DFT results

compound, space group, method, result
MnBr2·2H2O, C2/m, r2SCAN+U+rVV10, average Bader volume per Mn atom 11.3 Å^3; average Bader volume per O atom 18.4 Å^3; average Bader volume per H atom 2.3 Å^3; average Bader volume per Br atom 36.1 Å^3
Ti4Rh2N, Fd-3m, r2SCAN meta-GGA, average Bader volume per Ti atom 10.0 Å^3; average Bader volume per Rh atom 22.3 Å^3; average Bader volume per N atom 11.8 Å^3
TaAu, P4/nmm, r2SCAN meta-GGA, average Bader volume per Ta atom 16.3 Å^3; average Bader volume per Au atom 18.9 Å^3
LaPd15Bi4, P4/mmm, r2SCAN meta-GGA, average Bader volume per La atom 17.9 Å^3; average Bader volume per Pd atom 17.1 Å^3; average Bader volume per Bi atom 19.0 Å^3
C16H24Br4N2Zn, P1, r2SCAN+rVV10, average Bader volume per N atom 12.7 Å^3; average Bader volume per H atom 6.2 Å^3; average Bader volume per Zn atom 13.7 Å^3; average Bader volume per C atom 9.9 Å^3; average Bader volume per Br atom 40.5 Å^3
Mg2InSi, P2_1/m, r2SCAN meta-GGA, average Bader volume per Mg atom 7.3 Å^3; average Bader volume per In atom 32.3 Å^3; average Bader volume per Si atom 37.3 Å^3
Ba3RhAu, P2_1/m, r2SCAN meta-GGA, average Bader volume per Ba atom 35.4 Å^3; average Bader volume per Rh atom 38.3 Å^3; average Bader volume per Au atom 47.7 Å^3
Ba7Rh2Ag2, P-1, r2SCAN meta-GGA, average Bader volume per Ba atom 35.9 Å^3; average Bader volume per Rh atom 41.3 Å^3; average Bader volume per Ag atom 45.7 Å^3